Simulation summary

With PBE, we obtain for Mg1 Na2 Se4 Sn1 in No. 12 a Na-site bond length averaged over the 6 nearest neighbours of 3.042 Å.